Calculated properties

- ZnMgTe2 (space group P-4m2), at 300 K: r2SCAN+rVV10 median mean free path of heat-carrying phonons 220 nm, median speed of heat-carrying phonons 1.9 km s⁻¹, median phonon scattering time for heat-carrying modes 110 ps
- CoSbS (space group P2_13), at 300 K: r²SCAN median mean free path of heat-carrying phonons 80 nm, median speed of heat-carrying phonons 3.1 km s⁻¹, median phonon scattering time for heat-carrying modes 25 ps